Computed values

With r²SCAN+rVV10 with HSE06 band edges, we obtain for Ru(0001) on Sb2O3(100) (valentinite structure) a Schottky barrier height for electrons of 1.33 eV. With r²SCAN with HSE06 band edges, we obtain for Zr6FeAl2 on β-Ga2O3(100) (remark: this method failed its lab check) a Schottky barrier height for electrons of 0.04 eV and a Schottky barrier height for holes of 4.14 eV.